Computed values

Compound; Case; Method; Remark; Log10 of the uptake rate on O-covered Ru over that on SiO2 (250 °C); Log10 of the uptake rate on O-covered Ru over that on SiO2 (400 °C); Log10 of the uptake rate on O-covered Ru over that on SiO2 (550 °C)
Ru(0001), with a quarter layer of O in hcp hollows (2×2) versus amorphous SiO2 with 4.1 OH per nm²; initial uptake of MoOCl4 with no inhibitor, precursor at 10 Pa; transition-state theory on r2SCAN+rVV10 (no better than guessing on published processes); "this method missed its lab check on sticking probabilities; first steps on ideal surfaces, not a film's selectivity; one patch of a glass that a learned potential made; the slab has a lower form; this approach missed its lab check on selectivity; uptake on O-covered Ru may be too high"; 1.2; 1.8; 2.3